| Crystal | Space group | System | Functional | Remark | Surface energy σ [J/m^2] |
|---|---|---|---|---|---|
| (11-20)-oriented In$_{2}$AlP$_{3}$ surface | P3m1, trigonal | 8.2 Å slab | vdW-DF-cx | doubtful: it includes the strain energy of another functional's geometry | 0.82 |